Simulation summary

## orthorhombic Al1 In1 N5 Sc2 Y1 [#44]
r²SCAN results
mean interatomic distance between yttrium and its 6 nearest neighbouring atoms: 2.354 Å